DFT results

[DFT-PBEsol] SiO2(101) (α-cristobalite, 4.9 single silanols/nm²), band of the C-O stretch of CO bonded to Ru (the lower in wavenumber of 2 such; one mode per cell) at the reacting site after the step O-Ru(C5H5)(CO)2* + H2O → O-Ru(OH)(CO)2* + CpH (earlier: RuCpEt(CO)2 binds at O-H and loses Et as C2H6), 1.6 nm² cell (remark: not checked against measurements; the product may have lower forms): IR intensity per cell with the field normal to the surface = 95 km/mol
[DFT-PBEsol] a-InGaZnO4 (6.9 OH/nm²), band of the bend of OH bonded to Al, Ga and In (the lower in wavenumber of 2 such; one mode per cell) at the reacting site after the step O-H* + O-AlMe2* → (O)2AlMe* + CH4 (earlier: AlMe3 monomer binds at O-H and loses Me as CH4), 1.2 nm² cell (remark: not checked against measurements; one small patch, and a learned potential made the glass; another conformer than in r2SCAN+rVV10; the product may have lower forms; rough, from few k-points): infrared band strength per cell, summed over the two in-plane axes = 100 km/mol
[DFT-PBEsol] NH2/NH-terminated β-Si3N4(0001) (6.0 NH2 nm⁻², 6.0 NH nm⁻²), band of the antisymmetric Hf-N stretch of NH2 bonded to Hf (mixed with the motion of the slab's own bonds; the higher in wavenumber of 2 such; one mode per cell) at the reacting site after the step N-H* + N-Hf(NH2)3* → (N)2Hf(NH2)2* + NH3 (earlier: HfCl4 binds at N-H and loses Cl as HCl, then NH3 replaces the grafted group's Cl with NH2, releasing HCl (three times)), 1.5 nm² cell (remark: not checked against measurements; the product may have lower forms; less sure, as it couples to atoms that were held): IR intensity per cell with the field normal to the surface = 1.8 km/mol
[r²SCAN+rVV10] Ge(110) slab with H atoms on the remaining surface sites, band of the bend of GeH bonded to three Ge (2 modes per cell) at the reacting site after the step SiH3* → SiH* + H2(g) (at two bonded surface atoms (Ge-SiH3 and Ge-H)), 1.4 nm² cell (remark: not checked against measurements; the product may have lower forms): IR intensity per cell with the field normal to the surface = 1.4 km/mol
[rev-vdW-DF2] clean Ru(0001) surface, band of the Ni-C stretch of C bonded to Ni and O (one mode per cell) at the reacting site after the step Ni(CO)4 → Ni(CO)3* + CO*, 1.0 nm² cell (remark: not checked against measurements; the product may have lower forms): IR intensity per cell with the field normal to the surface = 5.5 km/mol
[r²SCAN+rVV10] p(2×2) buckled-dimer reconstruction of clean Si(100), band of the rock of CH3 bonded to N (mixed with the rock of CH3 bonded to C; rock of CH2 bonded to C and N; the higher in wavenumber of 2 such; 3 modes per cell) at the reacting site after the step Hf(NEtMe)4 → Hf(NEtMe)3* + NEtMe*, 1.2 nm² cell (remark: not checked against measurements; the product may have lower forms): IR intensity per cell with the field normal to the surface = 8.7 km/mol